BaV₂(P₂O₇)₂ (space group P1̄), (011̄) surface plane, top layer O (out of VO), then V (out of VO) and O, from the bulk band edges by r2SCAN+U => electron affinity 4.17 eV
magnesium niobium sulfide MgNb₂S₄ (space group Pnnm), (130) surface plane, top layer S, then S and 2 Nb by r2SCAN => surface energy 1.08 J/m2